With HSE06, we obtain for the (001) face of potassium dichloroiodate(I) (C2/c) (17.3 Å slab) a theoretical energy band gap of 3.45 eV.
With HSE06, we obtain for Ti5Te4 (I4/m) a theoretical energy band gap of 0.00 eV.